Simulation summary

monoclinic CsTlIn2Br4 (P2/m) / MS2 / theoretical bandgap: 2.2 eV
Na5BiF8 (C2/m) / DFT-HSE06 / theoretical bandgap: 6.3 eV
orthorhombic MgYGaO4 (Imma) / DFT-PBEsol (remark: without LO-TO splitting) / top zone-centre optical mode: 666 1/cm
monoclinic In2Sn (C2/m) / DFT (LDA) / lowest q = 0 optical phonon frequency ν_opt (minus sign if imaginary): 34.87 1/cm